According to r2SCAN+SOC, a neutral carbon-site vacancy (next to 1 Ge and 3 Si) in triclinic ordered Ge2.5Si2.5C [P1, no. 1] (24-atom cell, from the pure elements) (remark: doubtful: it includes the strain energy of another functional's geometry) has a defect formation enthalpy ΔH_f of -0.5 eV. According to r2SCAN+rVV10, tetragonal VMnIr2 [P4/mmm, no. 123] (remark: doubtful) has a DOS near E_F (about ±0.4 eV) of 0.813 states/eV per atom, a spin polarization P close to the Fermi level of -37.13 % and a highest spin moment of any atom of 3.207 Bohr magnetons. At the rev-vdW-DF2 level, the (010) surface of orthorhombic Rb2AgNbS4 [Fddd, no. 70] (6.8 Å film) shows an ionization energy of 4.9 eV. According to WC, trigonal KMnVF6 [P312, no. 149] (remark: doubtful: it includes the strain energy of another functional's geometry) has a formation energy of -2.8 eV per atom. According to r2SCAN+rVV10, a substitutional mercury impurity at the antimony site in monoclinic Sn2InSbTe5 [P21, no. 4] (1 in 4) has a lattice parameter a of 4.340 Å, a b lattice parameter of 14.04 Å, a c of 10.03 Å, an average of the 6 shortest interatomic distances from the doping site of 3.159 Å and a change in average atomic volume of 0.434 %. At the r2SCAN meta-GGA level, the (10-10) surface of hexagonal Na3Ba3AsSb2 [P-62m, no. 189] (7.2 Å film) shows a surface energy γ of 0.6 J m⁻². At the r2SCAN meta-GGA level, V substituting for Hf in Hf2S [P63/mmc] (1 in 16) shows an energy of substitution of 1.1 eV. According to r2SCAN meta-GGA, a substitutional tungsten impurity at the plutonium site in NaCl-type plutonium monoantimonide (25% W) has a DOS near E_F (about ±0.4 eV) of 1.269 states/eV per atom, a spin polarization P close to the Fermi level of 91.88 %, a total spin moment m_s of the cell of 17.95 Bohr magnetons and a highest spin moment of any atom of 4.890 Bohr magnetons.